Simulation summary

Crystal; Space group; Functional; Formation energy [eV per atom]
VO(AsO4); P4/n; r²SCAN+rVV10; -1.91